## non-crystalline InGaZnO<sub>4</sub> formed by cooling at 3 kelvin per picosecond, Zn atom (bonded to 4 O; 2.12 Å from the defect) at an O vacancy (charge +2; the missing O was bonded to 1 Ga and 2 Zn; nearest metals Ga at 2.0 Å, Zn at 2.1 Å, Zn at 2.7 Å, Ga at 3.1 Å and Ga at 3.1 Å)
r²SCAN results
remark: not checked against measurements; a learned potential made the glass; the structure isn't a minimum in HSE06; includes a lasting rearrangement of the glass; without the cell's charged background, about 0.2 eV higher per unit of positive charge; with the core hole its sign may differ
initial-state Zn 1s core-level binding energy shift relative to the Zn average in the defect-free film: -0.04 eV
defect-induced initial-state shift in the Zn 1s binding energy of the same atom: -0.31 eV